Calculated properties

Task: estimate the DD-PBE0 on HSE06 geometries result for Sc on Zr's site next to Ta on Zr's site in monoclinic ZrO2 [P21/c] (charge +1, spin 1/2, about C1 symmetry, nucleus: Zr with 7 O at 2.06 to 2.23 Å, 2.2 Å from the atom with the most spin) (remark: the isotropic part lacks core polarization).
Answer: ⁹¹Zr anisotropic hyperfine coupling constant b (A∥ = a + 2b) 0.58 MHz